DFT results

Calculations on ScZr2Ga6 (P6/mmm) with DFT (PBEsol) yield a B0 of 106 GPa.
Calculations on AuAgBi4 (P4/mmm) with PET-OMAD-S (machine-learned potential) yield a B0 of 62 GPa.
Calculations on Zr3AuAl3Si2 (P-62m) with DFT (PBEsol) yield a B0 of 138 GPa.
Calculations on TaVWSi6 (Fmm2) with PET-MAD-S 1.6 (machine-learned potential) yield a B0 of 176 GPa.